Simulation summary

Q: What does r2SCAN meta-GGA give for Ni₂Cu₃Zn₃ (space group P-62m)?
A: The unscreened plasma energy of free electrons is 6.10 eV, the least unscreened plasma energy over polarisations is 6.00 eV, the lowest plasmon is 12.02 eV, the plasmonic quality −ε1/ε2 at 633 nm is 0.38, the sunlight absorbed by an opaque piece is 33 % and the daylight through a 10 nm film is 27 %.

Task: estimate the r2SCAN meta-GGA result for Sc₅CuAu₄ (space group P4/mmm).
Answer: unscreened plasma energy of free electrons 5.21 eV, least unscreened plasma energy over polarisations 4.33 eV, lowest plasmon 12.12 eV, plasmonic quality −ε1/ε2 at 633 nm 0.54, sunlight absorbed by an opaque piece 41 % and daylight through a 10 nm film 60 %

Q: What does r2SCAN meta-GGA give for CaRuSi₂ (space group P2₁/m)?
A: The unscreened plasma energy of free electrons is 3.84 eV, the least unscreened plasma energy over polarisations is 2.91 eV, the lowest plasmon is 17.04 eV, the sunlight absorbed by an opaque piece is 52 %, the daylight through a 10 nm film is 35 % and the width of hyperbolic range is 0.00 eV.

Q: What does r2SCAN meta-GGA give for Cu7Zn2Ga2 (space group Imm2)?
A: The unscreened plasma energy of free electrons is 7.00 eV, the least unscreened plasma energy over polarisations is 5.96 eV, the lowest plasmon is 14.25 eV, the plasmonic quality −ε1/ε2 at 633 nm is 1.9, the sunlight absorbed by an opaque piece is 24 % and the daylight through a 10 nm film is 38 %.